GePdTi [P-62m, #189] was studied in PBEsol, where its density of states within about 0.2 eV of the Fermi level equals 0.494 states/eV per atom.
Within PBE, C5Ta4V [I4/mmm, #139] is found to have a density of states within about 0.2 eV of the Fermi level of 0.421 states/eV per atom.
Mo2PdPt3 [Pmm2, #25] ((001) biaxial strain, ε = +2%) was studied in PBE, where its density of states within about 0.2 eV of the Fermi level equals 0.651 states/eV per atom.
Ge7C [P3m1] was studied in PBE, where its density of states within about 0.2 eV of the Fermi level equals 0.073 states/eV per atom.